DFT results

At the r2SCAN meta-GGA level, the neutral Al vacancy (V(Al)) (site 2 of 2) in Al₂Ga₄NP₅ [No. 156] (36-site supercell) (remark: doubtful) shows a net spin moment of the cell of 1 μB.
According to MS1, the neutral Te vacancy (V(Te)) in ScKSeTe [No. 160] (28-site supercell) has a net spin moment of the cell of 1.961 μB and a largest spin moment on one atom of 0.199 μB.
According to MS0, vanadium-site Ga (Ga(V)) in scheelite-type scandium vanadate [No. 88] (1 in every 8 substituted) has a net spin moment of the cell of 2 μB and a largest spin moment on one atom of 0.313 μB.
According to DFT (PBEsol), Pb substituting for Ga (site 2 of 2) in monoclinic Ga2S3 [Cc] (1 in 12) has a net spin moment of the cell of 1 μB and a largest spin moment on one atom of 0.237 μB.